Calculated properties

| Formula | Space group | Case | Functional | Remark | Result |
|---|---|---|---|---|---|
| angelellite (As2Fe4O11) | P-1, no. 2 | neutral O vacancy (site 2 of 6), 34-atom host supercell, chemical potentials taken from the elemental phases | BEEF-vdW | not the ground state; doubtful: it includes the strain energy of another functional's geometry | defect formation energy 1.70 eV |
| PuTe2 | P4/nmm | - | LDA | - | volume per atom 26.9 Å^3/atom |
| AsCuZn | P-3m1, no. 164 | (0001) slab, thickness t = 14.4 Å | PET-MAD-S 1.6 (machine-learned potential) | - | E_surf 0.62 J/m^2 |
| S5Se5Sn4Ti | Cm, no. 8 | - | rVV10 | doubtful: the gap is so narrow that the bands may be crossed or inverted | theoretical smallest direct gap 0.310 eV |
| ordered In0.8Al0.2P0.8Sb0.2 | Cm, no. 8 | neutral In vacancy (site 2 of 4), 30-atom host supercell | LDA | doubtful: the moment doesn't fit the electron count, so bands are partly filled on this k-mesh | theoretical highest occupied to lowest unoccupied eigenvalue gap 0.000 eV |
| Ge2LaPd | Cmcm, no. 63 | (001) slab, thickness t = 4.4 Å | HISS | - | WF 4.14 eV |
| zinc silicate-II | - | substitutional As on the Zn site, 1 of 8 replaced | r2SCAN | doubtful: the cell isn't fully relaxed | substitutional energy 4.38 eV |
| NbPd2Zr3 | - | film, in (110) orientation,, ~10 Å slab cut parallel to {110} of the cubic parent structure, with Cu occupying the outermost Pd sites | PBEsol | - | DOS near E_F (about ±0.2 eV) 1.384 states/eV per atom |